Compound  Symmetry  System  Method  Remark  Result
Y6Zn5Sn  Immm  -  r²SCAN+D3(BJ)  -  near-Fermi-level density of states (DOS, window half-width ≈ 0.4 eV) 0.655 states/eV per atom
Ta$_8$CoNi$_3$Al$_{12}$  R$\bar{3}$m  -  MACE-MPA-0 (machine-learned potential)  -  C$_{44}$ 106.7 GPa; highest zone-center phonon frequency of the computed cell 475.1 cm⁻¹; E$_{mix}$ (ref. Ta$_2$NiAl$_3$ and Ta$_2$CoAl$_3$, both R$\bar{3}$m) 0.612 meV/atom; Poisson's ratio (Hill) 0.253; longitudinal acoustic velocity (polycrystalline average) 5.957 km/s; polycrystalline transverse sound velocity 3.424 km/s
MgCrFe$_2$B$_4$  Pmmm  N$_\text{B}$ (3-fold site), 1/16 substitution  DFT-LDA  -  near-Fermi-level density of states (DOS, window half-width ≈ 0.4 eV) 0.682 states/eV per atom; degree of spin polarisation around E$_F$ -8.43 %; total magnetic moment per cell 8.87 μ_B; maximum local spin moment 1.368 μ_B
BaPdCuGa2  P4/nmm  -  PET-OMat-S (machine-learned potential)  -  C$_{44}$ 27.85 GPa; Poisson's ratio (Hill) 0.358; longitudinal acoustic velocity (polycrystalline average) 3.080 km/s; polycrystalline transverse sound velocity 1.448 km/s; θ$_D$^el 174.2 K
AgCu  P4/nmm  -  HISS  -  calculated band-gap energy 0.00 eV
BaCu$_4$As$_2$  R$\bar{3}$m  S$_\text{As}$, 1/8 substitution  r2SCAN meta-GGA  -  cell length a 4.170 Å; lattice constant c 24.76 Å; mean dopant-site bond length (CN = 7) 2.688 Å; change in average atomic volume -0.653 %
TiRuRhZn  -  slab model of the (110) surface, thickness ≈ 8 Å, Pd substituted for the outermost Rh  DFT (PBEsol)  -  electron work function 4.57 eV
AuAgF$_6$  P312  Cu$_\text{Ag}$, 1/6 substitution  MACE-MPA-0 (machine-learned potential)  -  energy of substitution -0.59 eV
Ca3Mg2In2  -  (001) film, about 10 Å thick (on the ordered crystal's own axes), with Li for the outermost Ca  vdW-DF2  -  near-Fermi-level density of states (DOS, window half-width ≈ 0.2 eV) 0.679 states/eV per atom
Cu$_2$MoSe$_4$  I$\bar{4}$2m  vanadium dopant on a Mo site, 1/5 substitution  vdW-DF2  doubtful: it includes the strain energy of another functional's geometry  energy of substitution -0.46 eV
Cs2SnCl4Br2  I4/mmm  neutral Cl interstitial, 36-atom cell  DD-r²SCANH  -  calculated largest energy gap near the Fermi level 4.015 eV; calculated HOMO-LUMO energy gap ΔE$_{HL}$ 4.015 eV; total magnetic moment per cell 1 μ_B; maximum local spin moment 0.529 μ_B
MgCd$_2$SSe$_2$  Cmc2$_1$  (100)-oriented surface, thickness t = 18.9 Å  r2SCAN meta-GGA  -  ionization potential (IP) 6.46 eV
Ge$_8$SeS$_3$Te$_4$  -  atomically thin sheet  r2SCAN meta-GGA  doubtful: it includes the strain energy of another functional's geometry  ΔE$_f$ -0.01 eV per atom
AlB2-type YSi$_2$  -  -  optB88-vdW  -  near-Fermi-level density of states (DOS, window half-width ≈ 0.4 eV) 0.523 states/eV per atom
Li$_2$ReBr$_6$  P$\bar{3}$1m  atomically thin sheet, number of layers: 1  HSE06 hybrid DFT  not the ground state  ionization potential (IP) 7.45 eV
Rb$_2$TaF$_2$Br$_4$  C2/m  -  r2SCAN meta-GGA  -  separation of the closest pair of atoms 1.911 Å
LiOsF$_6$  R$\bar{3}$  -  DFT-LDA  -  maximum local spin moment 2.030 μ_B
CrPdPt$_3$  Cm  -  PET-OMat-S (machine-learned potential)  -  cell volume per atom 15.0 Å3/atom
RuIr5  Cmmm  neutral Ru vacancy, 36-atom cell, Ru-rich  SevenNet-0 (machine-learned potential)  -  defect formation enthalpy ΔH$_f$ 1.47 eV
BeCu$_2$Cl$_4$  I$\bar{4}$2m  -  r2SCAN meta-GGA  -  C$_{33}$ 52.81 GPa; C$_{44}$ 18.22 GPa; Poisson's ratio (Hill) 0.339; longitudinal acoustic velocity (polycrystalline average) 3.838 km/s; polycrystalline transverse sound velocity 1.895 km/s; θ$_D$^el 233.4 K
GeSb$_4$S$_7$  P$\bar{3}$m1  Ag$_\text{Ge}$, 1/4 substitution  r²SCAN+rVV10  -  cell length a 3.880 Å; lattice constant c 21.46 Å; mean dopant-site bond length (CN = 6) 2.737 Å; change in average atomic volume -0.681 %
In$_3$Te$_4$  R$\bar{3}$m  Bi$_\text{In}$ (site 1 of 2), 1/12 substitution  HSE06+D3(BJ)  -  near-Fermi-level density of states (DOS, window half-width ≈ 0.4 eV) 0.247 states/eV per atom
ZrTiO$_4$  P2/c  (010)-oriented surface, thickness t = 10.2 Å  SevenNet-0 (machine-learned potential)  -  surface energy γ 0.53 J/m²
V6RuPd  Pm-3  neutral Pd-on-Ru antisite, 32-atom cell, from the pure elements  MACE-MPA-0 (machine-learned potential)  -  defect formation enthalpy ΔH$_f$ 0.72 eV